Computed values

Compound & Space group & System & Method & Remark & Result \\
\hline
TiHf & No. 12 & - & PBE & - & density of states within about 0.4 eV of the Fermi level 1.137 states/eV per atom \\
WMo2VS8 & Pmm2 & - & r²SCAN+rVV10 & - & density of states within about 0.4 eV of the Fermi level 0.226 states/eV per atom \\
WTaHf2C3 & No. 160 & zirconium dopant on a tantalum site, 1 in 4 & r2SCAN & - & density of states within about 0.4 eV of the Fermi level 0.412 states/eV per atom \\
PbZrSe2S & Cm & - & rev-vdW-DF2 & doubtful: the average over energy may be far from the value at the Fermi level itself, and can even change the other way & density of states within about 0.4 eV of the Fermi level 0.284 states/eV per atom \\
Ni8CoFe3 & No. 65 & neutral nickel vacancy (site 2 of 3), 24-atom cell & LDA & - & density of states within about 0.4 eV of the Fermi level 0.834 states/eV per atom; spin polarisation near the Fermi level -58.23 %; net spin moment of the cell 30.52 μB; largest spin moment on one atom 3.054 μB \\
TiZrN2 & No. 187 & - & PBEsol & - & density of states within about 0.4 eV of the Fermi level 0.292 states/eV per atom \\
PbPdNa & No. 69 & - & r2SCAN & - & density of states within about 0.4 eV of the Fermi level 0.372 states/eV per atom \\
Nb7TiN8 & No. 25 & neutral nitrogen vacancy (site 3 of 4), 32-atom cell & PBEsol & - & density of states within about 0.4 eV of the Fermi level 0.320 states/eV per atom \\
TaWMo2N4 & P3m1 & neutral Mo-on-W antisite, 32-atom cell & PBE & - & density of states within about 0.4 eV of the Fermi level 0.679 states/eV per atom \\
PtSeTe & P3m1 & neutral Te vacancy, 27-atom cell & PBEsol & - & density of states within about 0.4 eV of the Fermi level 0.416 states/eV per atom \\
SnGe4Si & P3m1 & Sb substituting for Sn, 1 in 4 & r2SCAN & - & density of states within about 0.4 eV of the Fermi level 0.148 states/eV per atom \\
hexagonal Ta5Si3 & No. 193 & neutral nitrogen in an interstitial position, 32-atom cell & PBE & - & density of states within about 0.4 eV of the Fermi level 0.474 states/eV per atom \\
Sn2Ge3Si3 & No. 156 & aluminum dopant on a silicon site (site 3 of 3), 8.33% Al & r2SCAN & - & density of states within about 0.4 eV of the Fermi level 0.082 states/eV per atom \\
NiCo2Si6 & No. 164 & neutral antisite cobalt on the nickel sublattice, 36-atom cell & r²SCAN+rVV10 & doubtful & density of states within about 0.4 eV of the Fermi level 0.236 states/eV per atom \\
B2 AlRh & - & gallium dopant on a rhodium site, 1 in 16 & PBE & - & density of states within about 0.4 eV of the Fermi level 0.374 states/eV per atom \\
WHfN & No. 157 & neutral hafnium self-interstitial, 27-atom cell & rSCAN & - & density of states within about 0.4 eV of the Fermi level 0.340 states/eV per atom \\